Relaxed structures from a DFT study of the reaction O-AlMeCl* + H2O → O-AlCl(OH)* + CH4 (co-reactant's ligand exchange; following O-H* + AlMe2Cl → O-AlMeCl* + CH4; the grafted Al is bonded to two O and one OH of the surface) on hydroxylated monoclinic HfO2(001), with 7.6 bridging OH per nm²

They can include metastable forms, forms that only their symmetry keeps from distorting, and reference structures, such as a clean host or a free molecule. Many lattices were held, and may come from another functional. Learned potentials proposed many of the starting structures, and made any amorphous part.

A slab (1 Al, 1 C, 1 Cl, 18 H, 32 Hf and 72 O atoms), relaxed in r2SCAN+rVV10 with the first 36 atoms held:
125
Lattice="10.179 0 0 0 10.3684 0 0 0 27.5" pbc="T T F"
H 3.292 1.962 6
H 8.381 1.962 6.001
H 3.289 7.146 6
H 8.379 7.145 6
O 3.831 1.323 6.473
O 8.92 1.323 6.473
O 3.829 6.508 6.472
O 8.919 6.507 6.472
H 0.565 0.193 6.641
H 5.654 0.192 6.641
H 0.564 5.377 6.64
H 5.653 5.374 6.643
O 4.339 3.886 6.775
O 9.429 3.885 6.775
O 4.34 9.069 6.774
O 9.429 9.069 6.774
O 1.188 0.791 7.1
O 6.277 0.791 7.099
O 1.187 5.975 7.099
O 6.276 5.973 7.1
Hf 2.993 4.966 7.691
Hf 8.083 4.966 7.691
Hf 2.994 10.15 7.691
Hf 8.083 10.15 7.691
Hf 5.069 2.405 7.925
Hf 10.159 2.406 7.924
Hf 5.069 7.59 7.924
Hf 10.158 7.59 7.924
O 1.733 3.438 8.218
O 6.823 3.437 8.218
O 1.733 8.621 8.218
O 6.823 8.621 8.218
O 3.591 1.225 9.029
O 8.681 1.225 9.029
O 3.591 6.409 9.028
O 8.681 6.409 9.028
O 4.031 3.885 9.311
O 9.124 3.888 9.312
O 4.035 9.07 9.302
O 9.121 9.072 9.305
O 5.907 1.639 9.823
O 0.81 1.651 9.83
O 0.811 6.832 9.837
O 5.907 6.82 9.817
Hf 2.457 2.779 10.202
Hf 7.554 2.769 10.196
Hf 2.466 7.958 10.195
Hf 7.55 7.954 10.191
Hf 4.694 0.219 10.649
Hf 9.785 0.219 10.647
Hf 4.696 5.401 10.647
Hf 9.796 5.398 10.662
O 6.383 4.251 10.945
O 1.297 9.45 10.929
O 6.375 9.434 10.945
O 1.305 4.267 10.955
O 3.125 1.333 11.596
O 8.217 1.329 11.593
O 3.13 6.508 11.595
O 8.22 6.516 11.599
O 3.621 3.847 11.885
O 8.708 3.839 11.879
O 3.618 9.021 11.853
O 8.7 9.033 11.857
O 0.359 0.9 12.519
O 5.448 0.918 12.513
O 5.471 6.103 12.491
O 0.351 6.074 12.551
Hf 7.135 4.944 12.804
Hf 2.071 4.957 12.849
Hf 2.056 10.132 12.799
Hf 7.134 10.141 12.807
Hf 9.358 7.597 13.244
Hf 4.267 2.4 13.271
Hf 9.383 2.389 13.271
Hf 4.274 7.561 13.255
O 0.877 3.497 13.62
O 5.94 3.516 13.629
O 0.848 8.688 13.591
O 5.931 8.708 13.642
O 2.7 1.28 14.163
O 7.803 1.27 14.156
O 2.723 6.481 14.168
O 7.783 6.46 14.176
O 8.262 3.929 14.445
O 3.161 9.13 14.398
O 8.239 9.126 14.419
O 3.195 3.962 14.485
O 5.003 1.698 15.22
O 5.033 6.877 15.177
O 10.031 6.979 15.231
O 10.092 1.751 15.252
Hf 1.695 2.758 15.538
Hf 6.697 2.771 15.527
Hf 1.661 7.934 15.501
Hf 6.736 7.945 15.498
Hf 8.902 5.387 15.704
Hf 3.731 0.181 15.771
Hf 8.82 0.23 15.774
Hf 3.779 5.406 15.936
O 0.47 4.41 16.27
O 0.458 9.582 16.31
O 5.567 9.56 16.305
O 5.585 4.282 16.429
H 1.116 5.106 16.609
O 2.174 6.371 16.622
O 2.388 1.254 16.705
O 7.515 1.356 16.719
H 1.09 10.198 16.741
O 7.476 6.381 16.767
H 6.17 10.115 16.836
O 2.929 8.946 16.925
O 7.98 8.994 16.943
O 2.868 3.809 17.025
O 7.994 3.938 17.042
H 3.457 8.34 17.465
H 8.495 8.425 17.521
H 3.363 3.184 17.561
H 8.453 3.298 17.595
Al 6.565 5.11 17.721
Cl 4.714 6.513 18.182
C 6.832 4.686 19.613
H 7.619 3.956 19.826
H 5.908 4.311 20.068
H 7.081 5.598 20.169

A slab (1 Al, 1 C, 1 Cl, 18 H, 32 Hf and 72 O atoms), relaxed in r2SCAN+rVV10 with the first 36 atoms held:
125
Lattice="10.179 0 0 0 10.3684 0 0 0 27.5" pbc="T T F"
H 3.292 1.962 6
H 8.381 1.962 6.001
H 3.289 7.146 6
H 8.379 7.145 6
O 3.831 1.323 6.473
O 8.92 1.324 6.473
O 3.829 6.508 6.472
O 8.919 6.507 6.472
H 0.565 0.193 6.641
H 5.654 0.192 6.641
H 0.564 5.377 6.64
H 5.653 5.374 6.643
O 4.339 3.886 6.775
O 9.429 3.885 6.775
O 4.34 9.07 6.774
O 9.429 9.07 6.774
O 1.188 0.791 7.1
O 6.277 0.791 7.099
O 1.187 5.975 7.099
O 6.276 5.973 7.1
Hf 2.993 4.966 7.691
Hf 8.083 4.966 7.691
Hf 2.994 10.15 7.691
Hf 8.083 10.15 7.691
Hf 5.069 2.406 7.925
Hf 10.158 2.406 7.924
Hf 5.069 7.59 7.924
Hf 10.158 7.59 7.924
O 1.733 3.438 8.218
O 6.823 3.437 8.218
O 1.733 8.621 8.218
O 6.823 8.621 8.218
O 3.591 1.225 9.029
O 8.681 1.225 9.029
O 3.592 6.409 9.028
O 8.681 6.409 9.028
O 4.032 3.884 9.311
O 9.124 3.888 9.312
O 4.035 9.07 9.302
O 9.121 9.072 9.305
O 5.907 1.64 9.823
O 0.811 1.651 9.829
O 0.811 6.832 9.837
O 5.907 6.82 9.818
Hf 2.457 2.779 10.202
Hf 7.554 2.769 10.196
Hf 2.466 7.958 10.195
Hf 7.55 7.955 10.191
Hf 4.694 0.22 10.649
Hf 9.785 0.219 10.647
Hf 4.697 5.402 10.646
Hf 9.796 5.398 10.662
O 6.383 4.251 10.945
O 1.298 9.45 10.929
O 6.375 9.434 10.944
O 1.305 4.267 10.955
O 3.125 1.333 11.596
O 8.217 1.328 11.592
O 3.129 6.508 11.595
O 8.22 6.515 11.599
O 3.622 3.847 11.885
O 8.708 3.838 11.879
O 3.619 9.022 11.854
O 8.7 9.032 11.856
O 0.359 0.9 12.519
O 5.448 0.918 12.513
O 5.471 6.103 12.491
O 0.351 6.075 12.551
Hf 7.136 4.944 12.804
Hf 2.072 4.957 12.849
Hf 2.057 10.131 12.799
Hf 7.135 10.142 12.806
Hf 9.359 7.597 13.244
Hf 4.267 2.4 13.272
Hf 9.384 2.389 13.271
Hf 4.276 7.561 13.256
O 0.877 3.498 13.62
O 5.94 3.516 13.628
O 0.849 8.688 13.591
O 5.932 8.708 13.643
O 2.7 1.281 14.163
O 7.804 1.27 14.155
O 2.724 6.481 14.168
O 7.784 6.461 14.177
O 8.263 3.93 14.444
O 3.162 9.131 14.399
O 8.241 9.127 14.418
O 3.196 3.962 14.485
O 5.003 1.698 15.219
O 5.034 6.878 15.179
O 10.032 6.979 15.232
O 10.093 1.751 15.252
Hf 1.697 2.756 15.538
Hf 6.697 2.77 15.525
Hf 1.662 7.933 15.502
Hf 6.738 7.944 15.498
Hf 8.903 5.386 15.705
Hf 3.732 0.18 15.772
Hf 8.82 0.23 15.774
Hf 3.78 5.406 15.936
O 0.471 4.408 16.271
O 0.458 9.581 16.31
O 5.568 9.56 16.305
O 5.586 4.282 16.427
H 1.116 5.103 16.612
O 2.176 6.372 16.623
O 2.39 1.254 16.706
O 7.513 1.355 16.718
H 1.089 10.197 16.743
O 7.478 6.38 16.768
H 6.17 10.116 16.837
O 2.931 8.946 16.925
O 7.981 8.994 16.943
O 2.871 3.808 17.023
O 7.993 3.934 17.038
H 3.457 8.338 17.466
H 8.505 8.422 17.51
H 3.363 3.184 17.563
H 8.446 3.29 17.593
Al 6.567 5.109 17.721
Cl 4.714 6.503 18.186
C 6.834 4.664 19.608
H 7.709 4.043 19.825
H 5.959 4.133 20.002
H 6.921 5.572 20.215

A slab (1 Al, 1 C, 1 Cl, 20 H, 32 Hf and 73 O atoms), relaxed in r2SCAN+rVV10 with the first 36 atoms held:
128
Lattice="10.179 0 0 0 10.3684 0 0 0 27.5" pbc="T T F"
H 3.292 1.962 6
H 8.381 1.962 6.001
H 3.289 7.146 6
H 8.379 7.145 6
O 3.831 1.323 6.473
O 8.92 1.324 6.473
O 3.829 6.508 6.472
O 8.919 6.507 6.472
H 0.565 0.193 6.641
H 5.654 0.192 6.641
H 0.564 5.377 6.64
H 5.653 5.374 6.643
O 4.339 3.886 6.775
O 9.429 3.885 6.775
O 4.34 9.07 6.774
O 9.429 9.07 6.774
O 1.188 0.791 7.1
O 6.277 0.791 7.099
O 1.187 5.975 7.099
O 6.276 5.973 7.1
Hf 2.993 4.966 7.691
Hf 8.083 4.966 7.691
Hf 2.994 10.15 7.691
Hf 8.083 10.15 7.691
Hf 5.069 2.406 7.925
Hf 10.158 2.406 7.924
Hf 5.069 7.59 7.924
Hf 10.158 7.59 7.924
O 1.733 3.438 8.218
O 6.823 3.437 8.218
O 1.733 8.621 8.218
O 6.823 8.621 8.218
O 3.591 1.225 9.029
O 8.681 1.225 9.029
O 3.592 6.409 9.028
O 8.681 6.409 9.028
O 4.031 3.883 9.307
O 9.126 3.888 9.308
O 4.033 9.069 9.307
O 9.125 9.073 9.307
O 0.811 1.65 9.833
O 5.906 1.641 9.824
O 0.811 6.832 9.837
O 5.907 6.823 9.813
Hf 2.458 2.78 10.202
Hf 7.557 2.766 10.193
Hf 2.461 7.962 10.2
Hf 7.551 7.954 10.188
Hf 4.695 0.219 10.648
Hf 4.693 5.404 10.641
Hf 9.794 0.216 10.655
Hf 9.795 5.396 10.657
O 6.385 4.255 10.927
O 1.302 9.449 10.947
O 6.382 9.441 10.935
O 1.3 4.264 10.955
O 3.123 1.333 11.602
O 8.22 1.325 11.6
O 3.124 6.512 11.598
O 8.225 6.516 11.59
O 3.616 3.85 11.874
O 8.705 3.833 11.868
O 3.62 9.028 11.871
O 8.706 9.032 11.86
O 0.363 0.894 12.535
O 5.449 0.912 12.506
O 0.353 6.076 12.546
O 5.468 6.106 12.473
Hf 7.134 4.948 12.781
Hf 2.07 4.956 12.847
Hf 2.075 10.138 12.831
Hf 7.13 10.131 12.802
Hf 9.383 7.603 13.24
Hf 4.256 2.391 13.262
Hf 9.37 2.379 13.268
Hf 4.266 7.557 13.258
O 0.852 3.503 13.622
O 5.93 3.525 13.604
O 0.876 8.685 13.604
O 5.956 8.664 13.603
O 2.695 1.294 14.185
O 7.776 1.264 14.169
O 7.816 6.448 14.152
O 2.71 6.486 14.174
O 8.252 3.928 14.423
O 8.252 9.125 14.424
O 3.18 3.965 14.466
O 3.192 9.151 14.457
O 5.06 6.805 15.131
O 5.002 1.702 15.17
O 10.045 6.982 15.236
O 10.028 1.768 15.269
Hf 6.757 7.885 15.444
Hf 1.663 2.75 15.531
Hf 6.685 2.788 15.482
Hf 1.668 7.962 15.525
Hf 8.931 5.371 15.684
Hf 8.758 0.233 15.795
Hf 3.74 0.235 15.876
Hf 3.772 5.393 15.914
O 5.542 9.414 16.195
O 0.49 4.421 16.291
O 0.402 9.591 16.304
O 5.584 4.275 16.41
H 1.138 5.122 16.618
O 2.197 6.384 16.635
O 2.237 1.218 16.691
O 7.506 6.352 16.75
H 1.039 10.26 16.663
O 7.418 1.359 16.756
O 2.902 3.765 16.999
O 8.007 3.92 17.009
O 2.894 8.975 17
O 7.917 8.987 16.967
H 6.038 9.714 16.969
H 3.457 3.128 17.462
H 3.444 8.317 17.451
H 8.49 8.403 17.47
H 8.451 3.26 17.551
H 5.839 1.188 17.675
Al 6.578 5.087 17.694
O 4.856 1.101 17.794
Cl 4.763 6.527 18.166
H 4.672 0.803 18.691
C 6.801 4.584 19.575
H 7.581 3.842 19.778
H 5.86 4.191 19.979
H 7.03 5.465 20.187

A slab (1 Al, 1 C, 1 Cl, 20 H, 32 Hf and 73 O atoms), relaxed in r2SCAN+rVV10 with the first 36 atoms held:
128
Lattice="10.179 0 0 0 10.3684 0 0 0 27.5" pbc="T T F"
H 3.292 1.962 6
H 8.381 1.962 6.001
H 3.289 7.146 6
H 8.379 7.145 6
O 3.831 1.323 6.473
O 8.92 1.324 6.473
O 3.829 6.508 6.472
O 8.919 6.507 6.472
H 0.565 0.193 6.641
H 5.654 0.192 6.641
H 0.564 5.377 6.64
H 5.653 5.374 6.643
O 4.339 3.886 6.775
O 9.429 3.885 6.775
O 4.34 9.07 6.774
O 9.429 9.07 6.774
O 1.188 0.791 7.1
O 6.277 0.791 7.099
O 1.187 5.975 7.099
O 6.276 5.973 7.1
Hf 2.993 4.966 7.691
Hf 8.083 4.966 7.691
Hf 2.994 10.15 7.691
Hf 8.083 10.15 7.691
Hf 5.069 2.406 7.925
Hf 10.158 2.406 7.924
Hf 5.069 7.59 7.924
Hf 10.158 7.59 7.924
O 1.733 3.438 8.218
O 6.823 3.437 8.218
O 1.733 8.621 8.218
O 6.823 8.621 8.218
O 3.591 1.225 9.029
O 8.681 1.225 9.029
O 3.592 6.409 9.028
O 8.681 6.409 9.028
O 4.034 3.887 9.304
O 9.124 3.889 9.303
O 4.032 9.071 9.309
O 9.125 9.071 9.305
O 0.811 1.65 9.836
O 5.901 1.647 9.828
O 0.808 6.836 9.837
O 5.902 6.83 9.829
Hf 2.465 2.775 10.198
Hf 7.554 2.771 10.19
Hf 2.462 7.958 10.199
Hf 7.552 7.956 10.195
Hf 4.696 0.219 10.649
Hf 9.798 0.209 10.652
Hf 4.691 5.403 10.65
Hf 9.784 5.4 10.652
O 1.298 4.27 10.931
O 6.381 4.261 10.934
O 1.31 9.448 10.945
O 6.391 9.453 10.927
O 3.126 1.327 11.6
O 8.222 1.321 11.591
O 3.121 6.514 11.599
O 8.214 6.514 11.598
O 8.699 3.832 11.849
O 3.618 3.841 11.858
O 3.625 9.023 11.878
O 8.714 9.019 11.862
O 0.357 0.876 12.537
O 5.453 0.906 12.513
O 0.341 6.071 12.543
O 5.443 6.09 12.518
Hf 2.052 4.946 12.81
Hf 7.139 4.957 12.789
Hf 2.072 10.135 12.832
Hf 7.142 10.136 12.796
Hf 9.361 2.38 13.244
Hf 4.279 2.393 13.266
Hf 4.262 7.577 13.274
Hf 9.385 7.594 13.27
O 0.85 3.484 13.582
O 5.942 3.538 13.625
O 5.969 8.649 13.578
O 0.885 8.67 13.61
O 2.704 1.29 14.175
O 7.77 1.287 14.159
O 2.697 6.466 14.168
O 7.808 6.45 14.182
O 3.151 3.945 14.407
O 8.286 3.931 14.395
O 8.259 9.151 14.411
O 3.188 9.149 14.467
O 4.984 1.761 15.199
O 10.021 1.78 15.248
O 5.013 6.9 15.249
O 10.056 6.983 15.281
Hf 1.643 2.738 15.503
Hf 6.738 2.803 15.517
Hf 6.755 7.949 15.459
Hf 1.672 7.97 15.55
Hf 8.893 5.334 15.722
Hf 8.783 0.24 15.787
Hf 3.723 5.361 15.787
Hf 3.739 0.266 15.87
O 0.512 4.443 16.241
O 5.582 9.528 16.187
O 0.435 9.602 16.297
O 5.465 4.353 16.377
H 6.198 10.152 16.626
H 1.067 10.287 16.648
O 2.206 1.224 16.675
O 7.343 1.266 16.7
H 1.131 5.076 16.681
O 2.364 6.462 16.705
O 7.456 6.455 16.759
O 7.978 9.003 16.945
O 2.869 3.783 16.956
O 7.9 3.966 16.951
O 2.909 9.027 17.022
H 3.462 3.169 17.406
H 8.55 8.393 17.418
Al 6.634 5.062 17.486
H 3.433 8.346 17.457
O 4.693 1.166 17.842
H 5.671 1.205 17.888
H 4.367 0.864 18.698
H 7.461 2.064 19.159
Cl 5.85 5.444 19.399
C 6.979 1.87 20.118
H 6.803 0.798 20.229
H 6.039 2.42 20.179
H 7.629 2.207 20.924

A slab (1 Al, 1 C, 1 Cl, 20 H, 32 Hf and 73 O atoms), relaxed in r2SCAN+rVV10 with the first 36 atoms held:
128
Lattice="10.179 0 0 0 10.3684 0 0 0 27.5" pbc="T T F"
H 3.292 1.962 6
H 8.381 1.962 6.001
H 3.289 7.146 6
H 8.379 7.145 6
O 3.831 1.323 6.473
O 8.92 1.324 6.473
O 3.829 6.508 6.472
O 8.919 6.507 6.472
H 0.565 0.193 6.641
H 5.654 0.192 6.641
H 0.564 5.377 6.64
H 5.653 5.374 6.643
O 4.339 3.886 6.775
O 9.429 3.885 6.775
O 4.34 9.07 6.774
O 9.429 9.07 6.774
O 1.188 0.791 7.1
O 6.277 0.791 7.099
O 1.187 5.975 7.099
O 6.276 5.973 7.1
Hf 2.993 4.966 7.691
Hf 8.083 4.966 7.691
Hf 2.994 10.15 7.691
Hf 8.083 10.15 7.691
Hf 5.069 2.406 7.925
Hf 10.158 2.406 7.924
Hf 5.069 7.59 7.924
Hf 10.158 7.59 7.924
O 1.733 3.438 8.218
O 6.823 3.437 8.218
O 1.733 8.621 8.218
O 6.823 8.621 8.218
O 3.591 1.225 9.029
O 8.681 1.225 9.029
O 3.592 6.409 9.028
O 8.681 6.409 9.028
O 4.034 3.887 9.304
O 9.124 3.889 9.303
O 4.032 9.071 9.308
O 9.125 9.071 9.305
O 5.901 1.647 9.827
O 0.811 1.65 9.836
O 0.807 6.836 9.837
O 5.902 6.83 9.828
Hf 2.465 2.775 10.198
Hf 7.554 2.771 10.19
Hf 2.462 7.958 10.199
Hf 7.552 7.956 10.195
Hf 4.695 0.219 10.649
Hf 9.798 0.209 10.652
Hf 4.691 5.403 10.65
Hf 9.784 5.4 10.652
O 1.299 4.271 10.93
O 6.381 4.26 10.934
O 1.31 9.449 10.944
O 6.391 9.452 10.927
O 3.126 1.327 11.6
O 8.222 1.321 11.591
O 3.121 6.515 11.599
O 8.213 6.514 11.598
O 8.699 3.832 11.848
O 3.618 3.842 11.858
O 3.626 9.024 11.878
O 8.714 9.019 11.862
O 0.357 0.876 12.537
O 5.454 0.907 12.512
O 0.341 6.071 12.543
O 5.443 6.09 12.517
Hf 2.052 4.946 12.81
Hf 7.139 4.957 12.789
Hf 2.073 10.135 12.832
Hf 7.142 10.137 12.796
Hf 9.361 2.379 13.244
Hf 4.28 2.393 13.267
Hf 4.262 7.577 13.274
Hf 9.385 7.595 13.27
O 0.851 3.483 13.581
O 5.94 3.54 13.627
O 0.885 8.669 13.609
O 5.969 8.65 13.579
O 2.704 1.29 14.175
O 7.769 1.287 14.16
O 2.697 6.466 14.168
O 7.808 6.451 14.182
O 3.152 3.945 14.407
O 8.286 3.932 14.393
O 8.259 9.151 14.411
O 3.189 9.149 14.468
O 4.985 1.76 15.199
O 10.02 1.781 15.247
O 5.014 6.899 15.248
O 10.056 6.983 15.282
Hf 1.643 2.738 15.503
Hf 6.738 2.803 15.517
Hf 6.755 7.948 15.46
Hf 1.673 7.97 15.548
Hf 8.894 5.334 15.721
Hf 8.782 0.241 15.787
Hf 3.724 5.36 15.788
Hf 3.739 0.266 15.871
O 0.514 4.444 16.239
O 5.58 9.524 16.192
O 0.436 9.604 16.293
O 5.466 4.354 16.382
H 6.197 10.144 16.635
H 1.067 10.287 16.648
O 2.207 1.224 16.674
O 7.342 1.266 16.702
H 1.132 5.077 16.68
O 2.367 6.462 16.705
O 7.455 6.453 16.76
O 7.904 3.964 16.948
O 7.979 9.003 16.946
O 2.869 3.783 16.956
O 2.908 9.027 17.022
H 3.46 3.171 17.409
H 8.553 8.394 17.419
Al 6.64 5.058 17.489
H 3.429 8.346 17.459
O 4.696 1.171 17.839
H 5.675 1.21 17.878
H 4.376 0.868 18.697
H 7.492 2.076 19.222
Cl 5.882 5.413 19.417
H 6.794 0.709 20.13
C 6.984 1.784 20.143
H 6.049 2.337 20.239
H 7.617 2.021 20.998

A slab (1 Al, 1 C, 1 Cl, 20 H, 32 Hf and 73 O atoms), relaxed in r2SCAN+rVV10 with the first 36 atoms held:
128
Lattice="10.179 0 0 0 10.3684 0 0 0 27.5" pbc="T T F"
H 3.292 1.962 6
H 8.381 1.962 6.001
H 3.289 7.146 6
H 8.379 7.145 6
O 3.831 1.323 6.473
O 8.92 1.324 6.473
O 3.829 6.508 6.472
O 8.919 6.507 6.472
H 0.565 0.193 6.641
H 5.654 0.192 6.641
H 0.564 5.377 6.64
H 5.653 5.374 6.643
O 4.339 3.886 6.775
O 9.429 3.885 6.775
O 4.34 9.07 6.774
O 9.429 9.07 6.774
O 1.188 0.791 7.1
O 6.277 0.791 7.099
O 1.187 5.975 7.099
O 6.276 5.973 7.1
Hf 2.993 4.966 7.691
Hf 8.083 4.966 7.691
Hf 2.994 10.15 7.691
Hf 8.083 10.15 7.691
Hf 5.069 2.406 7.925
Hf 10.158 2.406 7.924
Hf 5.069 7.59 7.924
Hf 10.158 7.59 7.924
O 1.733 3.438 8.218
O 6.823 3.437 8.218
O 1.733 8.621 8.218
O 6.823 8.621 8.218
O 3.591 1.225 9.029
O 8.681 1.225 9.029
O 3.592 6.409 9.028
O 8.681 6.409 9.028
O 4.032 3.887 9.31
O 9.126 3.891 9.303
O 4.035 9.071 9.303
O 9.121 9.07 9.304
O 5.905 1.642 9.823
O 0.808 1.654 9.835
O 0.809 6.836 9.839
O 5.902 6.826 9.825
Hf 2.46 2.777 10.202
Hf 7.555 2.772 10.19
Hf 2.467 7.956 10.196
Hf 7.55 7.955 10.194
Hf 4.694 0.22 10.649
Hf 9.788 0.212 10.646
Hf 4.692 5.402 10.652
Hf 9.793 5.398 10.657
O 1.309 4.276 10.941
O 6.382 4.259 10.936
O 1.304 9.449 10.926
O 6.38 9.439 10.941
O 3.126 1.329 11.595
O 8.218 1.324 11.587
O 3.123 6.51 11.604
O 8.217 6.514 11.601
O 8.707 3.832 11.845
O 3.623 3.845 11.881
O 3.624 9.016 11.86
O 8.702 9.024 11.862
O 0.355 0.879 12.521
O 5.452 0.918 12.51
O 5.457 6.1 12.513
O 0.339 6.063 12.561
Hf 2.064 4.952 12.835
Hf 7.142 4.951 12.791
Hf 2.058 10.129 12.8
Hf 7.139 10.144 12.801
Hf 9.382 2.389 13.242
Hf 4.282 2.401 13.278
Hf 4.27 7.568 13.271
Hf 9.357 7.59 13.268
O 0.89 3.468 13.583
O 5.952 3.522 13.62
O 0.853 8.678 13.593
O 5.931 8.706 13.637
O 7.806 1.283 14.149
O 2.701 1.28 14.16
O 2.712 6.472 14.183
O 7.767 6.457 14.19
O 8.3 3.929 14.376
O 3.158 9.131 14.408
O 8.24 9.145 14.419
O 3.179 3.961 14.469
O 5.004 1.715 15.213
O 10.078 1.768 15.251
O 5.005 6.921 15.254
O 10.013 7.008 15.269
Hf 1.68 2.752 15.52
Hf 6.751 2.788 15.516
Hf 1.644 7.948 15.518
Hf 6.736 7.989 15.508
Hf 8.872 5.342 15.709
Hf 3.744 0.197 15.763
Hf 8.816 0.245 15.778
Hf 3.727 5.402 15.889
O 0.49 4.443 16.205
O 0.47 9.606 16.314
O 5.581 9.599 16.32
O 5.456 4.263 16.354
H 1.112 5.132 16.584
O 2.398 1.267 16.704
O 7.423 1.287 16.694
O 2.207 6.419 16.675
H 1.104 10.234 16.726
H 6.205 10.262 16.705
O 7.457 6.472 16.78
O 7.872 4.002 16.908
O 2.938 8.976 16.945
O 2.816 3.824 17.028
O 8.015 9.018 16.959
H 3.394 3.17 17.432
H 8.618 8.387 17.363
Al 6.544 5.107 17.466
H 3.461 8.351 17.459
H 9.42 2.68 18.163
Cl 4.841 6.263 18.418
H 0.563 1.576 18.621
C 9.842 2.083 18.975
H 7.487 3.579 19.105
O 6.939 4.377 19.2
H 9.113 1.341 19.307
H 10.123 2.732 19.807
H 6.287 4.291 19.905

A slab (1 Al, 1 C, 1 Cl, 20 H, 32 Hf and 73 O atoms), relaxed in r2SCAN+rVV10 with the first 36 atoms held:
128
Lattice="10.179 0 0 0 10.3684 0 0 0 27.5" pbc="T T F"
H 3.292 1.962 6
H 8.381 1.962 6.001
H 3.289 7.146 6
H 8.379 7.145 6
O 3.831 1.323 6.473
O 8.92 1.324 6.473
O 3.829 6.508 6.472
O 8.919 6.507 6.472
H 0.565 0.193 6.641
H 5.654 0.192 6.641
H 0.564 5.377 6.64
H 5.653 5.374 6.643
O 4.339 3.886 6.775
O 9.429 3.885 6.775
O 4.34 9.07 6.774
O 9.429 9.07 6.774
O 1.188 0.791 7.1
O 6.277 0.791 7.099
O 1.187 5.975 7.099
O 6.276 5.973 7.1
Hf 2.993 4.966 7.691
Hf 8.083 4.966 7.691
Hf 2.994 10.15 7.691
Hf 8.083 10.15 7.691
Hf 5.069 2.406 7.925
Hf 10.158 2.406 7.924
Hf 5.069 7.59 7.924
Hf 10.158 7.59 7.924
O 1.733 3.438 8.218
O 6.823 3.437 8.218
O 1.733 8.621 8.218
O 6.823 8.621 8.218
O 3.591 1.225 9.029
O 8.681 1.225 9.029
O 3.592 6.409 9.028
O 8.681 6.409 9.028
O 4.032 3.886 9.308
O 9.125 3.89 9.304
O 4.036 9.071 9.3
O 9.122 9.07 9.302
O 5.905 1.642 9.82
O 0.809 1.654 9.832
O 0.808 6.836 9.838
O 5.903 6.825 9.824
Hf 2.461 2.776 10.201
Hf 7.554 2.772 10.191
Hf 2.467 7.956 10.193
Hf 7.551 7.955 10.193
Hf 4.694 0.22 10.646
Hf 9.788 0.212 10.644
Hf 4.693 5.402 10.651
Hf 9.792 5.399 10.657
O 1.308 4.276 10.938
O 6.382 4.257 10.938
O 6.38 9.441 10.937
O 1.304 9.451 10.922
O 3.126 1.329 11.593
O 8.219 1.326 11.586
O 3.124 6.51 11.599
O 8.216 6.514 11.6
O 3.624 3.844 11.878
O 8.707 3.834 11.852
O 3.622 9.018 11.854
O 8.702 9.024 11.857
O 0.355 0.881 12.517
O 5.452 0.919 12.507
O 5.457 6.099 12.509
O 0.34 6.064 12.556
Hf 7.141 4.95 12.796
Hf 2.063 4.951 12.83
Hf 2.058 10.132 12.795
Hf 7.14 10.146 12.797
Hf 9.381 2.388 13.245
Hf 4.287 2.403 13.278
Hf 4.268 7.568 13.264
Hf 9.356 7.588 13.265
O 0.888 3.469 13.579
O 5.955 3.523 13.628
O 0.851 8.68 13.587
O 5.928 8.708 13.627
O 7.803 1.284 14.15
O 2.704 1.283 14.155
O 2.709 6.472 14.175
O 7.768 6.454 14.188
O 8.3 3.927 14.395
O 3.157 9.134 14.4
O 8.238 9.144 14.411
O 3.177 3.963 14.463
O 5.007 1.717 15.217
O 10.083 1.762 15.244
O 5 6.922 15.24
O 10.014 7.005 15.264
Hf 1.68 2.752 15.515
Hf 6.754 2.789 15.533
Hf 1.644 7.95 15.507
Hf 6.731 7.992 15.496
Hf 8.866 5.346 15.723
Hf 3.741 0.201 15.76
Hf 8.817 0.241 15.77
Hf 3.722 5.404 15.878
O 0.486 4.438 16.203
O 0.469 9.601 16.316
O 5.579 9.599 16.312
O 5.448 4.271 16.353
H 1.109 5.127 16.578
O 2.39 1.266 16.698
O 7.444 1.291 16.698
O 2.204 6.421 16.666
H 1.103 10.229 16.728
H 6.201 10.249 16.716
O 7.436 6.48 16.767
O 7.862 4.015 16.938
O 2.938 8.975 16.937
O 8.011 9.014 16.949
O 2.815 3.828 17.021
H 3.39 3.184 17.444
H 3.476 8.351 17.439
H 8.604 8.381 17.365
Al 6.525 5.122 17.462
H 0.131 7.159 18.315
Cl 4.835 6.314 18.408
H 9.79 5.508 18.721
C 9.831 6.541 19.077
O 6.888 4.442 19.218
H 7.708 3.929 19.251
H 8.828 6.912 19.29
H 0.268 6.579 19.975
H 6.666 4.861 20.057
